Computed values

compound  system  theory  remark  segregation energy from its most stable form, off the lattice sites beside an empty Si site, in bulk NiSi2 (negative if bound) (most stable site) [eV]
Ta substituting for Si at the Σ11 (113)[1-10] symmetric tilt grain boundary in fluorite NiSi2  one solute atom per 0.72 nm²  RPBE  not checked against measurements  -1.32